Ir(CH2CHCH2)3 adsorbed on Ir(111) with a precoverage of 1.9 CH2CHCH2 nm⁻², lateral cell area: 1.61 nm² by rev-vdW-DF2 -> Bader charge on the adsorbate (net) 0.00 e, work function change upon adsorption, ΔΦ -0.70 eV, highest harmonic wavenumber of the adsorbate 3122 cm⁻¹
V_Ga near the interface of pseudomorphic Al0.25Ga0.75N on GaN(0001), interface 1: Ga-polar GaN(0001) against Al0.25Ga0.75N, site 3.6 Å into GaN with 4 N neighbours by hybrid DFT (HSE06) (remark: one site in one model; the defect moves or rebonds away from this site; includes a wider rearrangement of the stack; this method missed its lab check; includes rebonding) -> vertical charge transition level above the GaN VBM (charge +4 → +3) 1.23 eV, Franck-Condon relaxation energy in charge state +3 after the vertical transition from +4 1.08 eV, vertical charge transition level above the GaN VBM (charge +3 → +4) -0.48 eV, Franck-Condon relaxation energy in charge state +4 after the vertical transition from +3 0.63 eV, mass-weighted displacement ΔQ between charge states +4 and +3 6.4 amu^½ Å
amorphous oxide of In and Zn in the atomic ratio 1:5, O atom (of those within 4 Å) whose 1s level changes most at an O vacancy holding one H (charge -1; with two electrons trapped on metals) by HSE06 on r2SCAN geometries (remark: such values missed their lab check; a learned potential made the glass; most sites may ionize in a larger cell; some sites include a lasting rearrangement of the glass; most sites are probably less stable than at charge +1) -> mean abs(C_Q) of ¹⁷O over 19 sites 2.54 MHz, smallest absolute ¹⁷O quadrupole coupling constant C_Q among 19 sites 0.85 MHz, largest absolute ¹⁷O quadrupole coupling constant C_Q among 19 sites 4.86 MHz, ¹⁷O C_Q magnitude std. dev. (1σ, 19 sites) 1.17 MHz, ¹⁷O C_Q magnitude (mean of the 4 sites with 2 In and 2 Zn neighbors) 2.37 MHz, ¹⁷O C_Q magnitude (mean of the 7 sites with 1 In and 3 Zn neighbors) 1.92 MHz
RuAl(110) (clean surface), F atom (bonded to Ta; F-Ta 1.87 Å) of intact adsorbed TaF5, θ = 1.00 nm⁻² by RPBE ΔSCF on r2SCAN+rVV10 geometries (remark: not checked against measurements) -> ΔE_B(F 1s) + Φ(adsorbate-free surface), relative to the average over 5 F bonded to Ta in gaseous TaF5 -3.57 eV
bare θ-TaN(0001), ending in Ta, Cl atom (bonded to 3 Ta of the surface; one of 3 alike) of reacted MoCl5 (split into Cl2Mo (on Ta) and 3 × Cl (on Ta)), θ = 1.12 nm⁻² by r2SCAN ΔSCF on r2SCAN+rVV10 geometries (remark: not checked against measurements; the surface is metastable, as it has a lower form; other products may be lower) -> ΔBE(Cl 2p3/2) vs. Cl bonded to H in HCl(g) (adsorbate-free surface work function Φ added) -2.15 eV, Cl 2p3/2 BE shift, initial-state part (adsorbate-free surface WF added, reference: Cl bonded to H in gas-phase HCl) 1.99 eV, electronic relaxation part of the work-function-corrected chlorine 2p3/2 XPS shift vs. Cl attached to H in HCl vapour (Φ of the adsorbate-free surface added) -4.14 eV
bixbyite indium oxide (Ia-3), zinc dopant on an indium site paired with an indium vacancy, In sites with 6 O ligands, mean bond length 2.18 Å, and 6 O ligands, mean bond length 2.19 Å, net spin moment 3 μB when the charge is +1 and 2 μB when it is 0 by DD-r2SCAN (remark: the same atoms are lower as another defect; the spin is unsure; the carrier changes its orbital on the way; the host also self-traps holes; from an extrapolated curve; such barriers missed their lab check, and real ones can be far lower) -> classical hole trapping barrier from configuration-coordinate potential energy curves, defect charge 0 before capture 0.02 eV
amorphous oxide of In and Ga in the atomic ratio 2:1, O atom (bonded to 3 In and 1 Ga at 1.86 to 2.37 Å), sample 8, generated by quenching, no defect introduced by r2SCAN with semicore states (remark: such values missed their lab check; a learned potential made the glass) -> ¹⁷O quadrupolar coupling constant C_Q -2.62 MHz
gas-phase proton-transfer reaction W(OH)2Cl3 + H2O → W(OH)3Cl2 + HCl by ωB97X-D3(BJ) -> W–Cl bond distance (reacting bond, first reactant) 2.37 Å, Mayer bond order in reactant 1 of the W–Cl bond involved in the reaction 0.90, Hirshfeld partial charge on the W atom of the first reactant 0.66 e, H–O interatomic distance for the bond undergoing reaction in the second reactant 0.96 Å, Mayer bond order (MBO) of the reactive H–O bond in the second reactant 1.00
hydroxylated monoclinic HfO2(-111), with 2.3 terminal OH and 2.3 bridging OH per nm², surface Hf atom (bonded to 6 O, and to S of the adsorbate; 1.6 Å below the adsorbate-free surface's top heavy atom) beside intact adsorbed COS, coverage 0.76 per nm² by r2SCAN+rVV10 (remark: at best metastable, as a reacted form is lower) -> shortest Hf–O bond length 2.02 Å, longest Hf–O bond length 2.35 Å, Hf(surface)-S(adsorbate) bond distance 2.78 Å
a free-standing (101) film of 6 cation layers cut from tetragonal (P42/nmc) ZrO2, indexed on a 3.6 × 3.6 × 5.2 Å cell, 1×2 cell, bare, doped with 2 Y for Zr and 1 O vacancy per 91 Å² cell, dopants in the outermost cation layer by r2SCAN+rVV10 (remark: not checked against measurements) -> layer-resolved mean bond-vector change on doping, cation layer 1 from the dopant side 0.40 Å, layer-resolved mean bond-vector change on doping, cation layer 2 from the dopant side 0.21 Å, layer-resolved mean bond-vector change on doping, cation layer 3 from the dopant side 0.08 Å, layer-resolved mean bond-vector change on doping, cation layer 4 from the dopant side 0.03 Å, layer-resolved mean bond-vector change on doping, cation layer 5 from the dopant side 0.02 Å, layer-resolved mean bond-vector change on doping, cation layer 6 from the dopant side 0.03 Å
4H-silicon carbide, magnesium dopant on a silicon site paired with a scandium dopant on a silicon site, 4H polytype, charge +1, spin 2, on the hexagonal site of Si and the quasi-cubic site of Si, about Cs symmetry, nucleus: C with 4 Si at 1.87 to 1.90 Å, 2.8 Å from the atom with the most spin, mean of 2 alike by hybrid DFT (HSE06) (remark: the ground state is unsure) -> A(¹³C) principal value (smallest in magnitude) 2.50 MHz, principal ¹³C hyperfine coupling constant of intermediate magnitude 2.66 MHz, largest-magnitude principal value of the ¹³C hyperfine tensor 8.05 MHz, part of the ¹³C hyperfine constant a_iso due to core-electron spin polarization -2.00 MHz
2×2 Ga adatom structure of clean GaN(0001), reaction NH2N(CH3)2(g) → NH2* + N(CH3)2* (dissociative adsorption; NH2 goes to the Ga rest atom and N(CH3)2 to the Ga adatom) at an adatom and the nearest rest atom (bare Ga and bare Ga), lateral cell area of 1.05 nm² by r2SCAN+rVV10 (remark: this method missed its lab check on barriers) -> barrier height referenced to the adsorbed state 0.85 eV, E_TS relative to separated reactants -0.78 eV, reverse activation energy 2.80 eV
amorphous In-Ga-Zn oxide (In:Ga:Zn = 1:2:1), H atom (neighbours Ga at 1.57 Å (which has 3 O); nearest O at 2.72 and 2.76 Å) at an O vacancy holding one H (charge +1; as H on metal; the missing O was bonded to 2 Ga and 1 Zn; nearest metals Ga at 1.6 Å, Zn at 2.6 Å, Ga at 2.7 Å, Ga at 2.9 Å and Ga at 3.1 Å) by DFT (r2SCAN) (remark: such values missed their lab check, which had only other elements; a learned potential made the glass) -> NQCC C_Q for ²H 0.069 MHz, electric field gradient asymmetry parameter 0.07
reconstructed α-cristobalite SiO2(101) with NH2, after replacing 0.6 NH2 per nm² by F, A = 1.63 nm² per surface cell by r2SCAN+rVV10 (remark: the surface is metastable, as it has a lower form) -> energy of the highest occupied electronic state in the slab's upper half, with the vacuum level at zero -5.82 eV, E_LUMO − E_vac for the upper half of the slab -0.57 eV
amorphous phase of In-Ga-Zn-O with 1:4:1 cation stoichiometry, O atom (bonded to 2 In and 2 Ga at 1.90 to 2.46 Å), sample 5, generated by quenching, no defect introduced by LAK on r2SCAN geometries (remark: such values missed their lab check; a learned potential made the glass) -> ¹⁷O quadrupolar coupling constant C_Q 2.01 MHz
GaAlAs2:C (P-4m2, 12.5% of Al sites, [C] = 1.4×10²¹ cm⁻³), ordered alloy, periodically repeated neutral dopants, lattice constants fixed at the undoped r2SCAN values, no SOC by LAK on r2SCAN geometries (remark: not checked against measurements) -> computed ΔE_g on doping (host-like band edges) -0.124 eV
bare aluminum (111) substrate, band of the bend of CH bonded to two C (mixed with the C-C stretch of CH bonded to two C; bend of CH bonded to two C and Ru; the highest in wavenumber of 6 such; one mode per cell) at the reacting site after the step RuCp2 → Ru(C5H5)* + C5H5*, A_cell = 1.1 nm² by rev-vdW-DF2 (remark: such values missed their lab check in r2SCAN+rVV10; the product may have lower forms) -> wave number (harmonic) 1396 cm⁻¹
α-Al2O3 (R-3c), Co on Al's site, charge +1, spin 1/2, about C3 symmetry, nucleus: Co with 6 O at 1.86 to 1.90 Å, part of the defect and with the most spin by hybrid DFT (HSE06) (remark: not checked against measurements) -> quadrupolar coupling constant C_Q of ⁵⁹Co 148 MHz, asymmetry parameter η 0.00
SrO in the rock-salt structure with Be occupying 1 of the 16 Sr sites in the cell, fully relaxed, R3m, pseudocubic setting, a ≤ b ≤ c by DFT (PBEsol) (remark: the same calculation in r2SCAN+rVV10 missed its lab check) -> frequency of the a-polarised soft phonon 207 cm⁻¹, soft-mode frequency (E ∥ b) 207 cm⁻¹, soft-mode frequency (E ∥ c) 207 cm⁻¹, fractional soft-mode contribution to ε_ion along a 0.34, b-axis soft-mode contribution normalized to the b-axis ionic dielectric constant 0.34, soft-mode dielectric strength normalised to the sum over all polar phonons (E ∥ c) 0.34
the reaction CoH(PF3)* → Co(PF3)* + H* on Co/Si-terminated CoSi2(110) by harmonic transition-state theory on RPBE//rev-vdW-DF2 -> log₁₀ of the forward rate constant k_f (s⁻¹) at 200 °C 12.6, log₁₀ of the forward rate constant k_f (s⁻¹) at 300 °C 12.7, log₁₀ of the forward rate constant k_f (s⁻¹) at 400 °C 12.7, common logarithm of the rate constant of the back reaction in s⁻¹ per site, at 300 °C and unit coverages 6.9
Ge(100)-2×1 with the dangling bond of every dimer atom saturated by one H, etch step (*Ge)2Ge(OH)2 + H2O(g) → (*Ge)Ge(OH)3 + *GeH (H2O breaking the Ge-Ge back bond; once the site has reacted with 1 H2O), 1.28 nm² slab model by RPBE//r2SCAN+rVV10 (remark: not checked against measurements) -> binding energy of the reactant to the surface (negative if bound) -0.22 eV, relative energy of the product (separated reactants = 0) 0.68 eV
β-Ga2O3 (C2/m), Zn on Ga's site next to interstitial Li, charge +1, spin 1/2, on the Ga site with 4 O at a mean 1.84 Å, about C1 symmetry, nucleus: O with 3 Ga at 1.88 to 2.03 Å, 2.31 Å from the atom with the most spin by hybrid DFT (HSE06) -> isotropic part of the ¹⁷O hyperfine tensor -67.5 MHz, ¹⁷O anisotropic HFCC A_aniso (A∥ = A_iso + 2A_aniso) -54.4 MHz, nuclear quadrupole coupling constant of ¹⁷O -1.12 MHz, asymmetry parameter η 0.40, site spin magnetisation (Voronoi-cell integration) 0.324 electrons, site-projected net spin of s character (PAW sphere) 0.010 electrons
rhombohedral LaAlO3 (R-3c), vacancy of Al, net spin 0 μB at charge -1 and 1 μB at charge -2 by hybrid DFT (HSE06) (remark: one charge is never the lowest (negative U); from an extrapolated curve; such values missed their lab check) -> structural relaxation energy of the q = -1 state from the atomic positions of the q = -2 state 2.03 eV, structural relaxation energy of the q = -2 state from the atomic positions of the q = -1 state 4.96 eV
cubic boron arsenide, titanium interstitial, lowest-energy structure on the migration pathway by DFT (PBEsol) (remark: not checked against measurements) -> P_min (q = 0), lowest principal value of the elastic dipole tensor P_ij (P > 0 for expansion) 11.7 eV, second-largest principal component of the elastic dipole tensor for charge state 0 (positive if the defect expands the lattice) 13.8 eV, highest principal component of the elastic dipole tensor, P_max (charge state 0, positive for expansion of the host) 13.8 eV